Calculated properties

r2SCAN ΔSCF on HSE06 geometries run on bilayer of a-HfO2 on top of a-InGaZn4O7, Hf atom (bonded to 5 O at 1.93 to 2.25 Å; 2.4 Å from the defect's centre; 0.5 Å into the amorphous HfO2 from the interface) at an O vacancy with added 2 H (charge +4; 1.2 Å into the amorphous InGaZn4O7 from the interface) in a stack (remark: atoms' shifts narrowly missed their lab check; one small model of the interface; includes a wider rearrangement of the stack; the passivant doesn't stay bonded at the defect; the frozen core made Hf's shifts 21% too large in test molecules) finished: Hf 4f chemical shift relative to the same atom in the absence of the defect = 0.72 eV
r2SCAN ΔSCF on HSE06 geometries run on o-Hf0.5Zr0.5O2(100)/a-SiO2 heterostructure, Hf atom (bonded to 7 O at 2.04 to 2.28 Å; 2.5 Å from the defect's centre; 1.4 Å into the orthorhombic Hf0.5Zr0.5O2 from the interface) at an O vacancy (charge 0; 0.7 Å into the amorphous SiO2 from the interface) in a stack (remark: atoms' shifts narrowly missed their lab check; one small model of the interface; the alloy is an ordered stand-in; atoms move off their sites; the frozen core made Hf's shifts 21% too large in test molecules) finished: Hf 4f chemical shift relative to the same atom in the absence of the defect = -0.20 eV
PBEsol ΔSCF on r2SCAN geometries run on baddeleyite-type hafnia, Li(i) defect, charge +1, atom: Hf with 7 O at 2.10 to 2.22 Å and 1 Li at 2.60 Å, 2.6 Å from the defect (remark: such values missed their lab check, which had only other elements; the frozen core may make Hf's shifts 10 to 20% too large) finished: ΔBE(Hf 4f) vs. defect-free bulk = 0.24 eV
r2SCAN ΔSCF on HSE06 geometries run on bilayer of a-HfO2 on top of a-Al2O3, Hf atom (bonded to 6 O at 1.99 to 2.71 Å; 3.6 Å from the defect's centre; 0.7 Å into the amorphous HfO2 from the interface) at an O vacancy (charge +2; 4.1 Å into the amorphous HfO2 from the interface) in a stack (remark: atoms' shifts narrowly missed their lab check; one small model of the interface; the frozen core made Hf's shifts 21% too large in test molecules) finished: Hf 4f chemical shift relative to the same atom in the absence of the defect = 0.78 eV
r2SCAN ΔSCF on HSE06 geometries run on bilayer of a-La2O3 on top of a-HfO2, Hf atom (bonded to 5 O at 1.93 to 2.08 Å; 3.4 Å into the amorphous HfO2 from the interface) in a stack (remark: atoms' shifts narrowly missed their lab check; one small model of the interface; the frozen core made Hf's shifts 21% too large in test molecules) finished: Hf 4f CLS vs. mean BE inside a-HfO2 = -0.35 eV
r2SCAN ΔSCF run on IGZO in P2/m, no. 10, (Hf(In)–V(In)) defect complex, Ga and Zn ordered in rows, charge -2, on the In site with 6 O at 2.15 to 2.21 Å and the In site with 6 O at 2.17 to 2.23 Å, atom: Hf with 6 O at 1.97 to 2.25 Å, part of the defect (remark: such values missed their lab check, which had only other elements; the frozen core may make Hf's shifts 10 to 20% too large) finished: Hf 4f BE shift referenced to the hafnium-on-gallium defect with charge +1 = -0.91 eV, Hf 4f initial-state CLS vs. Hf_Ga (q = +1) = -0.91 eV, final-state relaxation contribution to the Hf 4f BE shift (reference: Hf on the Ga sublattice at charge +1) = 0.00 eV
HSE06 ΔSCF run on HfO2 on InAs(001) with In termination, Hf atom (bonded to 5 O at 2.00 to 2.11 Å and 1 H at 2.13 Å; 1.9 Å into the amorphous HfO2 from the interface) in a stack (remark: atoms' shifts narrowly missed their lab check; one small model of the interface; the frozen core made Hf's shifts 21% too large in test molecules) finished: Hf 4f CLS vs. mean BE inside a-HfO2 = -0.46 eV
HSE06 ΔSCF run on bilayer of a-HfO2 on top of a-In3GaZn2O8, Hf atom (bonded to 6 O at 2.00 to 2.23 Å; 0.1 Å into the amorphous HfO2 from the interface) in a stack (remark: atoms' shifts narrowly missed their lab check; one small model of the interface; the frozen core made Hf's shifts 21% too large in test molecules) finished: Hf 4f CLS vs. mean BE inside a-HfO2 = -0.14 eV
HSE06 ΔSCF run on m-HfO2(001) on a-SiO2, added Hf atom (bonded to 6 O at 1.92 to 2.23 Å; 1.1 Å into the amorphous SiO2 from the interface) at interstitial Hf (charge -2; 1.1 Å into the amorphous SiO2 from the interface) in a stack (remark: atoms' shifts narrowly missed their lab check; one small model of the interface; includes a wider rearrangement of the stack; atoms move off their sites; the frozen core made Hf's shifts 21% too large in test molecules; includes this model's interface dipole) finished: E_B(Hf 4f) − mean E_B(Hf 4f, interior of defect-free monoclinic HfO2) = -1.46 eV
LAK ΔSCF on r2SCAN geometries run on TiN(001)/m-HfO2(010)/TiN(001) stack with 7.5 extra O atoms per nm², Hf atom (bonded to 7 O at 2.04 to 2.38 Å; 2.1 Å from the defect's centre; 3.2 Å into the monoclinic HfO2(010) from the electrode's outer plane) at an O vacancy (2.1 Å into the monoclinic HfO2(010) from the electrode's outer plane) in a stack (remark: atoms' shifts narrowly missed their lab check; one small model of the interface; includes a wider rearrangement of the stack; the frozen core made Hf's shifts 21% too large in test molecules) finished: Hf 4f chemical shift relative to the same atom in the absence of the defect = 0.12 eV
HSE06 ΔSCF run on HfO2 film on the GaN(0001) substrate, Hf atom (bonded to 7 O at 2.07 to 2.26 Å; 5.2 Å into the amorphous HfO2 from the interface at the N face (000-1) of GaN) in a stack (remark: atoms' shifts narrowly missed their lab check; one small model of the interface; the frozen core made Hf's shifts 21% too large in test molecules) finished: Hf 4f CLS vs. mean BE inside a-HfO2 = 0.13 eV
r2SCAN ΔSCF run on a-HfO2 between platinum (111) contacts, Hf atom (bonded to 7 O at 2.06 to 2.27 Å; 5.5 Å into the amorphous HfO2 from the electrode's outer plane) in a stack (remark: atoms' shifts narrowly missed their lab check; one small model of the interface; the stack has a lower, rebuilt form; the shift's zero is unsure by a few tenths of an eV; the frozen core made Hf's shifts 21% too large in test molecules) finished: Hf 4f core-electron binding energy shift (ΔCEBE), zeroed at the mean for amorphous HfO2 lying 3 to 5.5 Å from the metal = -0.21 eV
HSE06 ΔSCF on HSE06+D3(BJ) geometries run on a-HfO2/ML-MoS2, Hf atom (bonded to 6 O at 1.99 to 2.27 Å; 2.6 Å from the defect's centre; 5.1 Å into the amorphous HfO2 from the interface) at interstitial H (charge +1; 5.9 Å into the amorphous HfO2 from the interface) in a stack (remark: atoms' shifts narrowly missed their lab check; one small model of the interface; the frozen core made Hf's shifts 21% too large in test molecules) finished: Hf 4f chemical shift relative to the same atom in the absence of the defect = 0.52 eV
PBEsol ΔSCF on r2SCAN geometries run on ordered Hf0.5Zr0.5O2 in Pc, no. 7, S(O) defect, polar orthorhombic phase, Hf and Zr in alternate (001) planes, charge 0, on the O site with 2 Hf at 2.04 to 2.14 Å and 1 Zr at 2.17 Å, atom: Hf with 6 O at 2.06 to 2.24 Å and 1 S at 2.35 Å, 2.4 Å from the defect (remark: such values missed their lab check, which had only other elements; the frozen core may make Hf's shifts 10 to 20% too large) finished: ΔBE(Hf 4f) vs. defect-free bulk = -0.39 eV
PBEsol ΔSCF on HSE06 geometries run on bilayer of a-HfO2 on top of a-In2O3, Hf atom (bonded to 5 O at 1.99 to 2.25 Å and 1 N at 2.25 Å; bonded to the added N; 0.6 Å into the amorphous HfO2 from the interface) at an O vacancy with added NH (charge 0; 1.0 Å into the amorphous In2O3 from the interface) in a stack (remark: atoms' shifts narrowly missed their lab check; one small model of the interface; the frozen core made Hf's shifts 21% too large in test molecules) finished: Hf 4f chemical shift from the average binding energy in the bulk-like region of the amorphous HfO2 in the absence of the defect = -0.08 eV, initial-state part of ΔE_B(Hf 4f) w.r.t. the mean E_B of interior sites in amorphous HfO2 with the defect absent = 0.03 eV, total minus initial-state Hf 4f BE shift, both measured from the mean line inside the amorphous HfO2 with the defect absent = -0.11 eV
HSE06 ΔSCF run on HfSiO4/Si(001) stack, Hf atom (bonded to 5 O at 1.94 to 2.22 Å; 6.9 Å into the amorphous HfSiO4 from the interface) in a stack (remark: atoms' shifts narrowly missed their lab check; one small model of the interface; a final state kept from drawing electrons into an empty level; the frozen core made Hf's shifts 21% too large in test molecules) finished: Hf 4f CLS vs. mean BE inside a-HfSiO4 = 0.03 eV
LAK ΔSCF on r2SCAN geometries run on (010)-oriented monoclinic HfO2 between (110)-oriented tungsten electrodes with an additional 5.6 oxygen atoms per square nanometre, Hf atom (bonded to 6 O at 1.98 to 2.38 Å; 3.5 Å from the defect's centre; 3.0 Å into the monoclinic HfO2(010) from the electrode's outer plane) at Cl on O's site (2.1 Å into the monoclinic HfO2(010) from the electrode's outer plane) in a stack (remark: atoms' shifts narrowly missed their lab check; one small model of the interface; includes a wider rearrangement of the stack; atoms move off their sites; a final state screened by an electron from the metal, up to 1 eV under the poorly screened one; the shift's zero is unsure by a few tenths of an eV; the frozen core made Hf's shifts 21% too large in test molecules) finished: Hf 4f BE shift (zero at the mean line of defect-free monoclinic HfO2(010), 3–5.5 Å from the metal) = -0.12 eV
PBEsol ΔSCF on r2SCAN geometries run on low quartz (silicon dioxide), (C(Si)–Hf(Si)) defect complex, charge 0, atom: Hf with 4 O at 1.92 to 1.96 Å, part of the defect (remark: such values missed their lab check, which had only other elements; the frozen core may make Hf's shifts 10 to 20% too large) finished: Hf 4f BE shift referenced to the hafnium-on-silicon defect with charge 0 = 0.20 eV
r2SCAN ΔSCF on HSE06 geometries run on HfO2/Si(001) stack, Hf atom (bonded to 6 O at 2.01 to 2.11 Å; 6.9 Å into the amorphous HfO2 from the interface) in a stack (remark: atoms' shifts narrowly missed their lab check; one small model of the interface; the frozen core made Hf's shifts 21% too large in test molecules) finished: Hf 4f CLS vs. mean BE inside a-HfO2 = -0.44 eV
r2SCAN ΔSCF on HSE06 geometries run on Hf0.5Zr0.5O2/SiO2 gate stack on Si(001), Hf atom (bonded to 6 O at 1.95 to 2.48 Å; 0.8 Å into the amorphous SiO2 from the SiO2/Hf0.5Zr0.5O2 interface nearest the channel's lower face) in a stack (remark: atoms' shifts narrowly missed their lab check; one small model of the interface; a final state kept from drawing electrons into an empty level; the frozen core made Hf's shifts 21% too large in test molecules; includes this model's interface dipole) finished: Hf 4f CLS vs. mean BE inside a-Hf0.5Zr0.5O2 = 0.57 eV
HSE06 ΔSCF on HSE06+D3(BJ) geometries run on a-HfO2/ML-WSe2, Hf atom (bonded to 6 O at 1.98 to 2.32 Å; 4.9 Å into the amorphous HfO2 from the interface) in a stack (remark: atoms' shifts narrowly missed their lab check; one small model of the interface; the frozen core made Hf's shifts 21% too large in test molecules) finished: Hf 4f CLS vs. mean BE inside a-HfO2 = -0.34 eV
HSE06 ΔSCF run on bilayer of a-HfO2 on top of a-InGaZnO4, Hf atom (bonded to 7 O at 1.99 to 2.50 Å; 5.3 Å into the amorphous HfO2 from the interface) in a stack (remark: atoms' shifts narrowly missed their lab check; one small model of the interface; the frozen core made Hf's shifts 21% too large in test molecules) finished: Hf 4f CLS vs. mean BE inside a-HfO2 = -0.22 eV